First-principles data

compound & space group & functional & result \\
\hline
BiScWO$_6$ & P-31c & r²SCAN shifted to the HSE06 gap & ordinary-ray index of refraction at a wavelength of 589 nm 2.48; refractive index n$_c$ at 589 nm 2.47 \\
Cu$_5$Ag$_2$ & I4/mmm & r2SCAN & interband imaginary permittivity ε″ at 0.5 eV 17; interband imaginary permittivity ε″ at 0.75 eV 16; interband imaginary permittivity ε″ at 1 eV 8.0; interband imaginary permittivity ε″ at 1.25 eV 3.1; interband imaginary permittivity ε″ at 1.5 eV 1.9; interband imaginary permittivity ε″ at 2 eV 5.7 \\
SrPdAu$_2$Ge & Imm2 & r2SCAN & N(E$_F$) including spin-orbit coupling 0.42 per eV per atom \\
Cu$_3$GeO$_2$(PO$_4$)$_2$ & P2$_1$/m & r2SCAN & Pugh's ductility index (B/G) 1.96; compressional wave velocity 5.99 km/s; S-wave velocity V$_S$ 3.30 km/s; average sound velocity 3.68 km/s; Debye temperature (Θ$_D$) 489 K; amorphous limit of the lattice thermal conductivity 1.4 W m⁻¹ K⁻¹ \\
Cs2Te5 & Cmcm & HSE06 & calculated smallest valence-to-conduction band separation at the same k-point 0.91 eV; calculated band-gap energy (incl. SOC) 0.82 eV; calculated lowest direct bandgap including spin-orbit interaction 0.82 eV \\
Cs$_2$PdH$_2$ & Pnnm & r²SCAN with spin–orbit coupling & spin-splitting energy ΔE (VB) 0.00 meV; valence-band spin-splitting constant 0.00 eV Å; conduction-band spin splitting 0.00 meV; CB spin-splitting coefficient α 0.00 eV Å \\
Co$_5$Cu & Amm2 & r2SCAN & average Bader charge of Co 0.02 e; average Bader charge of Cu -0.12 e \\
V$_2$Pd$_9$Ag & P4/mmm & r2SCAN & total magnetic moment per atom 0.00 μB/atom \\